formula  system  functional  remark  E_des [eV]
AlSb (110) surface, otherwise clean  reaction C2H5* → C2H5(g) (desorption of a radical) at a surface Al atom, nothing adsorbed on one neighboring Sb, simulation cell of 1.61 nm²  r2SCAN+rVV10  not checked against measurements  1.54
H-terminated InN(000-1) apart from the reaction site  reaction C2H5* → C2H5(g) (desorption of a radical) at a surface N atom, 0.75 ML H coverage, H on an adjacent N, 1.30 nm² surface cell  RPBE//r2SCAN+rVV10  not checked against measurements  2.96